Calculated properties

Task: estimate the PBEsol result for MnFePtNi9 (space group P3m1).
Answer: density of states within about 0.4 eV of the Fermi energy 1.117 states/eV per atom, near-EF spin polarization -45.84 % and maximum local spin moment 3.315 μ_B

Task: estimate the PBEsol result for ordered Mg0.75Zn0.25S (space group C2/m) (ε_biax = +2.4% in the (010) plane, all other strains zero).
Answer: hole effective mass (harmonic mean over directions) 0.672 m0, strain energy Es 11.17 meV/atom and ⟨σ∥⟩ (tension positive) 4.295 GPa

Q: What does PBE give for Pr2V3Cu9P7 (space group Pm)?
A: The ΔEf is -0.49 eV atom⁻¹.

Q: What does PBEsol give for ordered RbCaAs0.5Sb0.5 (space group P4mm) (ε_biax = +1.5% in the (001) plane, all other strains zero)?
A: The calculated band gap is 1.35 eV.